Crystal; Symmetry; System; Method; Distance from Mg to C (the 4th nearest C) [Å]; Stretching force constant between Mg and C (the 4th nearest C) [eV/Å²]; Distance from Mg to C (the 5th nearest C) [Å]; Stretching force constant between Mg and C (the 5th nearest C) [eV/Å²]; Distance from Mg to C (the 6th nearest C) [Å]; Stretching force constant between Mg and C (the 6th nearest C) [eV/Å²]
C; Fd3̄m; Mg interstitial defect (Mgᵢ), in the q = -2 charge state; DFT-r2SCAN; 1.92; 15.2; 2.03; 9.1; 2.04; 8.5